First-principles data

FeCoAl₂ (110) (space group Fm3̄m), 4.0 Å slab
functional: GGA-PBEsol
E_vac − E_F: 4.6 eV

ZrNb2C2, (100) film, about 10 Å thick (on the ordered crystal's own axes), with Ge for the outermost C
functional: HISS
E_vac − E_F: 4.6 eV

Sr2CoPtO6, (100) film, about 8 Å thick
functional: HSE
E_vac − E_F: 5.4 eV

LaY₄Al₂ (101̄1) (space group R3̄m), 13.5 Å slab
functional: GGA-PBEsol
E_vac − E_F: 3.1 eV

TiSnSb (100) (space group Fddd), 8.2 Å slab
functional: DFT-LDA
E_vac − E_F: 4.4 eV

MoCr, (110) film, about 10 Å thick, with Ti for the outermost Cr
functional: v2-sregTM
E_vac − E_F: 4.9 eV

Mo4BSi (space group P4/mcc), (110) surface, 8.1 Å film
functional: HSE12s
E_vac − E_F: 4.2 eV

Hf4C2AsS (space group P-6m2), (11-20) surface, 8.4 Å film
functional: r²SCAN
E_vac − E_F: 3.7 eV

ScTiCo₂, (110)-oriented film, ~8 Å thick, outermost Sc replaced by Mg
functional: GGA-PBEsol
E_vac − E_F: 4.3 eV

Ru2Co2NiSi10 (space group C2/m), (110) surface, 9.1 Å film
functional: WC
E_vac − E_F: 4.7 eV

PtAl₄Ge (101) (space group P4/mmm), 6.9 Å slab
functional: r²SCAN
E_vac − E_F: 3.9 eV

θ-tantalum nitride (112̄0), 8.8 Å slab
functional: DFT-LDA
E_vac − E_F: 4.7 eV
experimental value: TaN (phase not stated): work function 4.3 eV (film, approximate, gate metal)